Task: estimate the PBE+D3(BJ) result for a 2D sheet of WIn6SSe4 (remark: doubtful: a label or description may not fit the structure that was computed).
Answer: thickness between the outermost atoms 12.42 Å

Task: estimate the DFT-PBEsol result for a 2D sheet of calcium hydride chloride (CaHCl).
Answer: thickness between the outermost atoms 5.008 Å, unit-cell parameter a 3.652 Å and average distance from the Cl site to its 8 nearest neighbors 2.968 Å

Q: What does DFT-PBEsol give for a 2D sheet of FeMnP2Se6?
A: The thickness between the outermost atoms is 3.261 Å and the average Se-site bond length (first coordination sphere) is 2.221 Å.

Q: What does DFT-PBE give for a sheet of H3OCl?
A: The thickness between the outermost atoms is 2.726 Å, the unit-cell parameter a is 4.749 Å, the cell length b is 6.156 Å and the average distance from the Cl site to its 3 nearest neighbors is 1.901 Å.

Task: estimate the DFT-PBEsol result for a 2D sheet of calcium hydride iodide (CaHI).
Answer: thickness between the outermost atoms 5.510 Å, unit-cell parameter a 3.963 Å and average distance from the I site to its 8 nearest neighbors 3.300 Å

Q: What does DFT-PBEsol give for a 2D sheet of niobium dioxide (NbO2) (εxx = +1.6%, other strain components zero, x ∥ shortest lattice vector)?
A: The thickness between the outermost atoms is 2.328 Å.

Task: estimate the DFT-PBE result for a sheet of CdSe.
Answer: thickness between the outermost atoms 0.297 Å, unit-cell parameter a 4.424 Å and average distance from the Cd site to its 3 nearest neighbors 2.571 Å

Q: What does DFT-PBEsol give for a sheet of NbSI2?
A: The thickness between the outermost atoms is 4.499 Å, the unit-cell parameter a is 4.774 Å, the cell length b is 7.474 Å and the average distance from the S site to its 2 nearest neighbors is 2.389 Å.

Q: What does DFT-PBEsol give for a 2D sheet of ordered TiSe0.25S1.75 (εxx = +1.5%, other strain components zero, x ∥ shortest lattice vector)?
A: The thickness between the outermost atoms is 3.029 Å.

Q: What does DFT-PBE give for a sheet of AuHO2 (+1.5% uniaxial strain along a shortest lattice vector, other dimensions held)?
A: The thickness between the outermost atoms is 1.093 Å, the minimum first-shell coordination distance d_min of H is 1.068 Å and the d_max from H to its first coordination shell is 1.068 Å.

Task: estimate the DFT-PBE result for a 2D sheet of CaH2O2 (+3% equibiaxial in-plane strain).
Answer: thickness between the outermost atoms 4.143 Å, minimum first-shell coordination distance d_min of Ca 2.423 Å and d_max from Ca to its first coordination shell 2.423 Å

Q: What does DFT-PBEsol give for a sheet of H2MnO2 (+1% biaxial strain in its plane)?
A: The thickness between the outermost atoms is 4.033 Å, the minimum first-shell coordination distance d_min of Mn is 2.182 Å and the d_max from Mn to its first coordination shell is 2.182 Å.